Computed values

r2SCAN on HSE06 geometries predicts that interstitial C in α-Al2O3 (R-3c) (charge +3, spin 1/2, about C1 symmetry, nucleus: O with 1 C at 1.37 Å and 3 Al at 1.95 to 2.24 Å, 1.37 Å from the atom with the most spin) (remark: a lower, rearranged state exists; in a test radical the isotropic part was over 25% off the all-electron value) has a ¹⁷O isotropic hyperfine coupling constant of -32.4 MHz and an anisotropic part b of the ¹⁷O hyperfine interaction (A∥ = a_iso + 2b) of -14.5 MHz. DD-PBE0 on HSE06 geometries predicts that a Cu–N defect pair (Cu_i–N_O) in low quartz (silicon dioxide) (charge +1, spin 1/2, about C1 symmetry, nucleus: O with 2 Si at 1.63 to 1.67 Å and 1 Cu at 2.31 Å, 2.31 Å from the atom with the most spin) has a ¹⁷O isotropic hyperfine coupling constant of -24.4 MHz, an anisotropic part b of the ¹⁷O hyperfine interaction (A∥ = a_iso + 2b) of -5.94 MHz, a ¹⁷O quadrupole coupling constant of -4.80 MHz and a spin density integrated over the atom's Voronoi cell of 0.028 electrons. HSE06 predicts that an As substitutional on Hf (As_Hf) in monoclinic hafnium dioxide (charge 0, spin 1/2, about C1 symmetry, nucleus: O with 3 Hf at 2.09 to 2.20 Å and 1 As at 2.40 Å, 2.4 Å from the atom with the most spin) (remark: this charge is never the stable one) has a ¹⁷O isotropic hyperfine coupling constant of -27.7 MHz, an anisotropic part b of the ¹⁷O hyperfine interaction (A∥ = a_iso + 2b) of -9.80 MHz, a ¹⁷O quadrupole coupling constant of -1.90 MHz, a η of 0.16, a spin density integrated over the atom's Voronoi cell of 0.063 electrons and a s-projected spin magnetization within the atom's PAW sphere of 0.004 electrons.